Simulation summary

Cs2RbUBr8 [P2/m] was studied in r²SCAN+rVV10, where its average electron effective mass equals 21.00 m0.

Within DFT (r2SCAN), AlCr$_{3}$S$_{8}$V [#160] is found to have an average electron effective mass of 2.80 m0.